DFT results

[r²SCAN] (11-20)-oriented hexagonal Ba1 Ni1 O3 surface (space group P63mc), thickness t = 5.6 Å: electron affinity = 3.2 eV